First-principles data

With PBEsol, we obtain for Li8HfO6 (R-3) (biaxially strained by +1.5% in the (0001) plane) an energy relative to the unstrained cell of 2.483 meV/atom and a mean in-plane stress, positive in tension of 2.980 GPa.